When tetragonal AgGaSi2P4 in #82 (temperature: 300, grain: 50, mass of: Si, mass: 72.6) is calculated with Boltzmann equation in r2SCAN, with Si's mass set to 72.6, the mean phonon thermal conductivity κph for 50 nm grains at 300 K from the Boltzmann transport equation with r2SCAN force constants and an altered mass for one atomic species is 4.98 W m-1 K-1.
When monoclinic NaZnSnSb in #4 is calculated with r²SCAN, the volume is 27 Å3/atom.
When L12 Mn3Sb in Pm-3m is calculated with r2SCAN+DMFT at 600 K with a fixed double counting, paramagnetic, with an assumed rate for phonons, the dc resistivity ρ at T = 600 K (DMFT) is 212 μΩ·cm and the Seebeck coefficient S of the paramagnetic phase at T = 600 K from DMFT is 10 uV/K.
When Ba4CaSnNb2O12 in R-3m is calculated with Meep, on r2SCAN with the gap of HSE06, the polarization extinction ratio (PER) of the wire grid at 193 nm is 36.4 dB and the wire-grid polarizer transmittance at 193 nm is 25 %.